Simulation summary

Q: What does HSE06 hybrid DFT give for EuCa2SnPb3 (C2/c) (remark: doubtful: it includes the strain energy of another functional's geometry)?
A: The energy of mixing from EuCa2Sn4 and EuCa2Pb4 in the Immm structure is 2.078 meV/atom.